formula, space group, theory, average distance from the P site to its 6 nearest neighbors [angstrom]
Ga2ScZr6P3, "C2/m, no. 12", r²SCAN, 2.562
ScPO4, "P21/c, no. 14", r²SCAN, 1.735